Computed values

We ran r2SCAN+SOC on a neutral Nᵢ center in Au₂Cu (P6̄2m) (supercell of 27 atoms) and found that its density of states within about 0.4 eV of the Fermi level is 0.305 states/eV per atom.

When Ga₂AlB₅N₈ (Pm) is calculated with r²SCAN, the lattice constant a is 4.859 Å, the lattice constant b is 2.772 Å and the lattice constant c is 9.220 Å.

When a Bi_{Sb} center in Zr₅Sb₃Se (P6₃/mcm) (1 out of 12) is calculated with r²SCAN, the density of states within about 0.4 eV of the Fermi level is 0.560 states/eV per atom.

When a neutral Hᵢ center in monoclinic Ba₂CoSi₂O₇ (supercell of 24 atoms) is calculated with PBE0, the computed widest gap near the Fermi level is 3.107 eV, the computed gap between filled and empty levels is 3.107 eV, the net spin moment of the cell is 5 μB and the largest spin moment on one atom is 2.613 μB.

When a S_{N} center in CsCdN₃O₆ (R3) (8.33% S doping) is calculated with HLE16, the computed widest gap near the Fermi level is 1.528 eV and the computed gap between filled and empty levels is 1.528 eV.

When an In_{Al} center in Mo₃Co₃Al₂ (R32) (1 out of 8) is calculated with HSE, the density of states within about 0.4 eV of the Fermi level is 0.576 states/eV per atom.

When the Sc₂Zn (100) surface (I4/mmm) (9.8 Å thick) is calculated with HSE (remark: doubtful: it includes the strain energy of another functional's geometry), the surface energy is 1.4 J/m2.

When a neutral Ac_{K} center in KAcSeTe (R3m) (supercell of 28 atoms) is calculated with SCAN+rVV10 (remark: doubtful), the net spin moment of the cell is 0.274 μB and the largest spin moment on one atom is 0.035 μB.

We ran r²SCAN on an Al_{Ni} center (14-fold site) in Ni₂Ge (P6₃/mmc) (8.33% Al doping) and found that its density of states within about 0.4 eV of the Fermi level is 0.446 states/eV per atom.

We ran SevenNet-0+D3(BJ) (machine-learned potential) on K₂Cd₂F₂BrCl₃ (Pm) and found that its shear modulus (Hill average) is 3.35 GPa, its Young's modulus (Hill average) is 9.45 GPa, its highest zone-centre vibration of the computed cell is 356.9 cm⁻¹, its Poisson's ratio (Hill average) is 0.412, its longitudinal speed of sound in a polycrystal is 2.615 km/s and its transverse speed of sound in a polycrystal is 1.012 km/s.

When Cu₄In₄TeSe₃S₄ (P1) is calculated with HSE, the electron effective mass is 0.11 m_e.

We ran optB86b-vdW on Hf₂AlN MAX phase and found that its density of states within about 0.2 eV of the Fermi level is 0.349 states/eV per atom.

When a S_{F} center in scheelite-type LiBiF₄ (1 out of 16) is calculated with r²SCAN, the substitution energy is 5.4 eV.

When a neutral V_{Zn} center (site 1 of 2) in TaPd₅Zn₄ (P4/mmm) (supercell of 40 atoms) is calculated with r2SCAN+D3(BJ), the density of states within about 0.4 eV of the Fermi level is 0.325 states/eV per atom.

When the BeZnGe₂As₄ (100) surface (I4̄) (8.3 Å thick) is calculated with SOGGA (remark: doubtful: it includes the strain energy of another functional's geometry), the surface energy is 1.0 J/m2.

When a neutral V_{Ti} center (site 1 of 2) in Nb₂Ti₃C₅ (R3̄m) (40-atom simulation cell, with respect to the elemental phases) is calculated with r²SCAN (remark: doubtful: the cell's symmetry or starting geometry may have kept it from a lower structure), the formation energy is 7.8 eV.